When P substituting for N (next to 2 Sc and 3 Y) in YSc2N3 (space group Cmcm) (1 in 18) is calculated with MACE-MPA-0 (machine-learned potential), the energy of substitution is 2.7 eV.